Computed values

* C28H18P6 (space group P-1): rVV10 (remark: doubtful: it relaxed to a cell whose proportions differ from the given one's by over 8%) mean electron mass 0.57 electron masses
* anosovite-type tritantalum pentanitride, ε_[100] = +3%, uniaxial: r²SCAN mean electron mass 0.45 electron masses
* monoclinic C$_{22}$H$_{12}$S$_2$ (space group P2$_1$), applied [010]–[100] shear of +4.5%: SCC-DFTB+LJ (tight binding) (remark: doubtful: the cells may differ in a second way, such as a distortion that only some of them made, so their differences needn't come from the stated change) mean electron mass 6.37 electron masses
* orthorhombic CdAl$_2$O$_4$ (cadmium aluminum oxide) (space group Imma), +3% equibiaxial strain in (001): r²SCAN+SOC mean electron mass 0.31 electron masses
* monoclinic MgGa$_2$Se$_2$S$_2$ (space group C2): DFT-LDA mean electron mass 0.16 electron masses
* trigonal PbMn$_2$F$_6$ (space group P$\bar{3}$1m), same cell size and shape as PbCo$_2$F$_6$: MS-PBEl mean electron mass 0.62 electron masses
* monoclinic Pb$_3$Zn$_2$Te$_5$ (space group Cm): r²SCAN mean electron mass 0.25 electron masses
* cubic Fr$_2$NiF$_6$ (space group Fm$\bar{3}$m), -0.75% equibiaxial strain in (001): r²SCAN (remark: doubtful) mean electron mass 5.49 electron masses
* triclinic Sn$_4$H$_6$Cl$_{10}$Si$_4$ (space group P$\bar{1}$): r²SCAN+D3(BJ) mean electron mass 1.11 electron masses
* 2H delafossite copper aluminum dioxide, +1% equibiaxial strain in (10$\bar{1}$0): GGA-PBEsol mean electron mass 0.64 electron masses
* triclinic C$_{17}$H$_{10}$N$_5$O$_8$Te$_4$ (space group P$\bar{1}$): rVV10 (remark: doubtful) mean electron mass 2.55 electron masses
* trigonal ordered GaTe$_{0.5}$Se$_{0.5}$ (space group P$\bar{3}$m1): r²SCAN+D3(BJ) (remark: doubtful) mean electron mass 0.14 electron masses
* Al8P5As3 (space group Amm2): HSE mean electron mass 0.31 electron masses
* tetragonal ordered Hg$_{0.2}$Mg$_{0.8}$S (space group I$\bar{4}$), ε_[110] = +1.5%, uniaxial: r²SCAN mean electron mass 0.31 electron masses
* K2PdF3Cl (space group Amm2): r²SCAN (remark: doubtful) mean electron mass 1.69 electron masses
* rhombohedral Cs$_3$TaSeTe$_3$ (space group R3m): r²SCAN mean electron mass 0.99 electron masses
* rhombohedral P (elemental phosphorus) (space group R$\bar{3}$m), at p = 2 GPa: DFT-LDA (remark: doubtful: the gap is so narrow that the bands may be inverted) mean electron mass 0.22 electron masses [experimental value: P (black phosphorus, Cmce) at ambient pressure: electron mass 0.33 m_e (single crystal, cyclotron mass, field perpendicular to ac plane, 10.4 meV, cyclotron resonance)]
* monoclinic Ge$_2$Sb$_4$SeTe$_7$ (space group Pm): r²SCAN+rVV10 (remark: doubtful: the gap is so narrow that the bands may be inverted) mean electron mass 0.15 electron masses
* scheelite-type yttrium vanadate, -2.4% equibiaxial strain in (100): GGA-PBEsol (remark: doubtful) mean electron mass 1.92 electron masses
* hexagonal SnC (tin monocarbide) (space group P6$_3$mc), ε_[11$\bar{2}$0] = -0.8%, uniaxial: DFT-LDA mean electron mass 0.10 electron masses
* monoclinic BaSCl (space group C2/m): HSE mean electron mass 0.71 electron masses
* triclinic C$_8$H$_6$O$_4$S$_2$W (space group P$\bar{1}$), at p = 1 GPa: SOGGA mean electron mass 2.94 electron masses
* NaHgSe (space group C2/m), +1% uniaxial strain along [001]: GGA-PBEsol (remark: doubtful) mean electron mass 0.21 electron masses
* orthorhombic AgC$_2$N$_3$ (silver(I) dicyanamide) (space group Pnma), at p = 6 GPa: r²SCAN mean electron mass 0.71 electron masses